Computed values

[DD-PBE0 on HSE06 geometries] monoclinic HfO2 (space group P21/c), Nb on Hf's site next to interstitial F, charge -2, spin 1, about C1 symmetry, nucleus: Nb with 7 O at 2.07 to 2.33 Å, part of the defect and with the most spin (remark: transition-metal guests' couplings missed their lab check; the orbital term is left out, and may be large): axial ⁹³Nb hyperfine coupling b (A∥ = a + 2b) = 18.8 MHz